First-principles data

When ScZn₂ in #189 is calculated with PBEsol, the density of states within about 0.2 eV of the Fermi level is 0.486 states/eV per atom.
We ran PET-OMat-S+D3(BJ) (machine-learned potential) on As4Se3Te3 in Cm and found that its shear modulus (Hill average) is 23.27 GPa, its Young's modulus (Hill average) is 58.81 GPa, its Poisson's ratio (Hill average) is 0.264, its longitudinal speed of sound in a polycrystal is 3.449 km/s, its transverse speed of sound in a polycrystal is 1.954 km/s and its elastic Debye temperature is 221.1 K.